At the ωB97M-V//ωB97X-D3(BJ) level, gaseous Ni(allyl)⁺ (cation of: (allyl)nickel) shows a spin multiplicity of the lowest electronic state of 1.
According to ωB97M-V//ωB97X-D3(BJ), gaseous PtMe3(OH)⁻ (in loosely held pieces, anion of: hydroxotrimethylplatinum) has a spin multiplicity of the lowest electronic state of 2.
According to ωB97M-V//ωB97X-D3(BJ), gaseous MoO(OMe)2⁻ (anion of: dimethoxooxomolybdenum) has a spin multiplicity of the lowest electronic state of 2.
At the ωB97M-V//ωB97X-D3(BJ) level, gaseous PtF⁻ (anion of: platinum monofluoride) shows a spin multiplicity of the lowest electronic state of 1.
At the ωB97M-V//ωB97X-D3(BJ) level, gaseous Ru(NMe2)3⁺ (cation of: tris(dimethylamido)ruthenium) shows a spin multiplicity of the lowest electronic state of 1.
At the ωB97M-V//ωB97X-D3(BJ) level, gaseous FeCpCl (name: chloro(cyclopentadienyl)iron) shows a spin multiplicity of the lowest electronic state of 5.
At the ωB97M-V//ωB97X-D3(BJ) level, gaseous V(SiH3)3 (name: tris(silyl)vanadium) shows a spin multiplicity of the lowest electronic state of 3.
According to ωB97M-V//PBE0-D3(BJ), gaseous Ga(hfac) (hfac: hexafluoroacetylacetonato) has a ground-state spin multiplicity, M = 2S + 1 of 1.
At the ωB97M-V//ωB97X-D3(BJ) level, gaseous Al(CH3CH(CH2)O)(CH3)2 shows a spin multiplicity M of the ground electronic state of 2.
According to ωB97M-V//PBE0-D3(BJ), gaseous Co(Me-amd)2 (Me-amd: N,N'-dimethylacetamidinate) (remark: a ground state's spin is unsure) has a spin multiplicity (2S + 1) of the lowest-energy spin state of 4.
At the ωB97M-V//ωB97X-D3(BJ) level, gaseous Cu(acac)2⁻ (anion of: bis(acetylacetonato)copper) shows a spin multiplicity of the lowest electronic state of 1.
At the ωB97M-V//ωB97X-D3(BJ) level, gaseous TiCl(OMe)2⁺ (cation of: chlorodimethoxotitanium) shows a spin multiplicity of the lowest electronic state of 1.